{"formula": "tetragonal GeSi3", "sg": "P-4m2", "case": "iron substitutional on germanium (Fe_Ge), alloy with an ordered atomic arrangement", "xc": "DFT (r2SCAN)", "remark": "may be far off, from a poor partition", "Bader charge on Fe for defect charge state q = 0 [e]": -0.37, "Bader charge on Fe for defect charge state q = -1 [e]": -0.22}
{"formula": "gas-phase reaction HfCp2Cl2 + SiH(NH2)3 → HfHCpCl2 + Si(NH2)3(cyclo[CHCHCHCHCH])", "case": "second reactant: a molecular model of a hydride on nitride; surface modeled: silicon nitride", "xc": "ωB97X-D3(BJ)", "length of the newly formed Hf–H bond in the first product [angstrom]": 1.83, "Mayer bond order of the first product's new hafnium–hydrogen bond": 0.97, "Hirshfeld partial charge on the Hf atom of the first product [e]": 0.54, "distance between the newly bonded Si and C atoms in the second product [angstrom]": 1.91, "BO_Mayer(Si–C) of the new bond in product 2": 0.92, "partial atomic charge of silicon in the second product (Hirshfeld method) [e]": 0.45}
{"formula": "organosilicate glass (SiCOH) with one methyl group to each Si (modelled as Si22C22O33H66)", "case": "one HF molecule, at one cell's lowest site, centred 2.32 Å from the nearest atom of the undisturbed glass, closest contacts H to O 1.62 Å and F to H 2.47 Å", "xc": "PBE0-D3(BJ) on r2SCAN+rVV10 geometries", "remark": "not checked against measurements; the glass is a bond-switching model", "incorporation energy E_inc (free-gas reference, negative means bound) [eV]": -0.49}
{"formula": "diamond cubic Si", "case": "chromium interstitial defect (Cr_i), μ_tot(q = +1) = 5 μB, μ_tot(q = 0) = 4 μB", "xc": "DD-r2SCAN", "remark": "such barriers missed their lab check, and real ones can be far lower", "Marcus barrier for electron capture in charge state +1 [eV]": 0.03}
{"formula": "amorphous In-Ga-Zn oxide (In:Ga:Zn = 1:1:4)", "case": "O atom (bonded to 1 Ga and 3 Zn at 1.85 to 2.02 Å), defect-free, quenched sample 1", "xc": "r2SCAN with semicore states", "remark": "such values missed their lab check; a learned potential made the glass", "¹⁷O quadrupolar coupling constant C_Q [MHz]": 2.89}
{"formula": "O-site F dopant in low-density a-InGaZnO4 (4.75 g/cc)", "case": "where the host O had one 1.80 Å bond to Ga and two bonds to Zn of 1.91 and 2.10 Å", "xc": "HSE06 (relaxed in HSE06)", "remark": "a learned potential made the glass; not checked against measurements; one site in one model", "O vacancy filling energy relative to ½F2 (q = 0 empty, q = +1 filled, EF at the CBM, negative if exothermic) [eV]": -3.82, "O vacancy filling energy relative to ½F2 (q = +2 empty, q = +1 filled, EF at the CBM, negative if exothermic) [eV]": -5.92}
{"formula": "AlCl on Ni(111)", "xc": "detailed balance with unit sticking on r2SCAN+rVV10//rev-vdW-DF2", "remark": "the same calculation in rev-vdW-DF2 missed its lab check on binding energies", "desorption rate constant at 200 °C, log10(k/s⁻¹)": -18.7, "desorption rate constant at 300 °C, log10(k/s⁻¹)": -12.7, "desorption rate constant at 400 °C, log10(k/s⁻¹)": -8.6}
{"formula": "a-SiO2 with an OH site density of 4.1 sites/nm²", "case": "reaction [C5H15N2Si]* + Ru(tmm)(CO)3 → [C5H15N2Si]Ru(tmm)(CO)2* + CO (Ru(tmm)(CO)3 = tricarbonyl(trimethylenemethane)ruthenium) at a full inhibitor layer of tris(dimethylamino)(methyl)silane (bound by SiMe(NMe2)3 + H* → SiC5H15N2* + C2H7N; 1.4 per nm²), less one molecule per cell,, supercell area of 1.45 nm²", "xc": "rev-vdW-DF2//r2SCAN+rVV10", "remark": "not checked against measurements; an unconfirmed saddle; one patch of a glass that a learned potential made; the slab has a lower form", "energy of the transition state with respect to the separated reactants [eV]": 1.86, "activation barrier from the adsorbed state [eV]": 2.56}
{"formula": "rutile SnO2", "sg": "P42/mnm", "case": "Si on Sn's site, charge +1, spin 1/2, about C2v symmetry, nucleus: Sn with 6 O at 2.03 to 2.24 Å, 2.24 Å from the atom with the most spin, mean of 2 alike", "xc": "hybrid DFT (HSE06)", "spin-up minus spin-down electron count in the atom's Voronoi cell [electrons]": -0.006, "s-orbital spin population in the atom's PAW sphere [electrons]": -0.003, "Np↑ − Np↓ in the atom's PAW sphere [electrons]": -0.006, "d contribution to the site's PAW-sphere spin magnetisation [electrons]": -0.002, "f-orbital spin population in the atom's PAW sphere [electrons]": 0.001}
{"formula": "octafluorocyclobutane adsorbed on bare W(110)", "case": "molecular adsorption, coverage 0.88 nm⁻²", "xc": "r2SCAN+rVV10", "shortest nonbonded F···W distance between adsorbate F and surface W [angstrom]": 3.20}
{"formula": "As in place of one Si atom in the top plane of the Si/Ti-terminated C54-TiSi2(131) surface", "case": "a < b < c setting", "xc": "RPBE on rescaled rev-vdW-DF2 geometries", "remark": "the same calculation in rev-vdW-DF2 missed its lab check on pure metals", "As-on-Si defect formation energy E_f (chemical potentials: gas-phase AsH3 − 3/2 H2 for As, elemental solid for Si) [eV]": -1.13, "energy of segregation from the corresponding site 4.6 Å deep to this site (negative if favorable) [eV]": -0.80}
{"formula": "CN on CoSi(100) with mixed Co/Si termination", "case": "A = 1.17 nm²", "xc": "rev-vdW-DF2", "remark": "not checked against measurements; the surface itself rearranges; at best metastable in rev-vdW-DF2; may be far too high, as forms that rebuild the surface were set aside", "adsorbate formation energy, averaged over all adsorbates at 11.9/nm², with respect to CH4(g), NH3(g) and H2(g) [eV]": 3.02}